Simulation summary

orthorhombic YAlO3, Pb on the Al site, substituted fraction x = 1/8; DFT (PBEsol); calculated maximum gap around the Fermi energy: 2.451 eV; calculated HOMO-LUMO gap: 0.205 eV
Mn23C6 (space group Fm-3m), Li substituting for Mn (3-fold site), 1 in 23; DFT (PBEsol) (remark: doubtful); a-axis lattice constant: 10.23 Å; mean distance between the dopant and its 3 nearest neighbours: 2.082 Å; atomic volume change ΔΩ/Ω_0: -0.409 %
MgLa2 intermetallic (space group Cmcm, no. 63), (001) surface plane, 5.7 Å thin film; HSE12s (remark: doubtful: the cells may differ in a second way, such as a distortion that only some of them made, so their differences needn't come from the stated change); work function Φ: 3.2 eV
BaMg2AuZn intermetallic (space group I4mm, no. 107); HSE06 hybrid DFT (remark: doubtful: it includes the strain energy of another functional's geometry); enthalpy of formation: -0.4 eV per atom
Al4PAsSb2 (11-20) (space group P3m1, no. 156), 10.3 Å thin film; HSE06 hybrid DFT; γ_surf: 0.5 J m⁻²
Li3OsO4 (space group C2/m); r2SCAN meta-GGA (remark: not the ground state); density of states N(E) averaged over approximately E_F ± 0.2 eV: 0.251 states/eV per atom; spin polarization near E_F: 69.51 %; highest spin magnetic moment among all atomic sites: 1.222 μB
ZrTiPd2 intermetallic (space group P4/mmm, no. 123), (110) surface plane, 6.5 Å thin film; HSE06 hybrid DFT; calculated band gap: 0.0 eV
palladium gallium fluoride PdGaF6 (space group P-1, no. 2), (010) surface plane, 3.7 Å thin film; r2SCAN meta-GGA; γ_surf: 0.5 J m⁻²
TeO3 (space group P6_322, no. 182), neutral interstitial H, O-rich environment, 48 atoms per supercell; DFT (PBEsol); formation enthalpy: -1.4 eV
Ba5NbN4F2 (space group Amm2), P substituting for N (4-fold site), 1 in 16; MACE-MPA-0 (machine-learned potential); substitution energy E_sub: -0.3 eV
lanthanum vanadium aluminum sulfide La3VAlS7 (space group P6_3, no. 173); DFT-LDA (remark: not the ground state; doubtful: the moment doesn't fit the electron count, so bands are partly filled on this k-mesh); highest spin magnetic moment among all atomic sites: 2.350 μB
tantalum niobium selenide TaNb3Se8 (space group P-3m1, no. 164); DFT-LDA; mean atomic volume: 20 A^3/atom